First-principles data

At the hybrid DFT (HSE06) level, Mg5O2Te3 (I-4m2) shows a ΔE_f of -1.46 eV per atom.

According to rev-vdW-DF2, magnesium gallium selenide (MgGa2Se4) (R-3m) has a ΔE_f of -0.77 eV per atom.

At the DFT (r2SCAN) level, TaAu4 (C2/m) shows a ΔE_f of 0.02 eV per atom.

According to DFT (r2SCAN), titanium tantalum vanadium germanide (TiTaV2Ge2) (P4mm) has a ΔE_f of -0.55 eV per atom.

At the r2SCAN+rVV10 level, RaPbTeO6 (P312) shows a ΔE_f of -1.67 eV per atom.

According to r2SCAN+SOC, ZrNbMoP3 (R3) has a ΔE_f of -1.04 eV per atom.

According to AM05, MoPt3 intermetallic (Pmmn) (remark: doubtful: it includes the strain energy of another functional's geometry) has a ΔE_f of -0.31 eV per atom.

At the RPA@r2SCAN level, ZnGa2ZrN4 (I-4) shows a ΔE_f of -0.72 eV per atom.

At the DFT (PBEsol) level, ordered Sn0.25Ge0.125Si0.625 (P-42m) shows a ΔE_f of 0.11 eV per atom.

At the LAK level, potassium yttrium oxide (KYO2) (P6_3/mmc) (remark: doubtful: it includes the strain energy of another functional's geometry) shows a ΔE_f of -3.08 eV per atom.

At the BEEF-vdW level, CrW3Cu4Al4 intermetallic (I4mm) shows a ΔE_f of -0.08 eV per atom.

At the r2SCAN+SOC level, ZrZnGa2 intermetallic (P4/mmm) shows a ΔE_f of -0.53 eV per atom.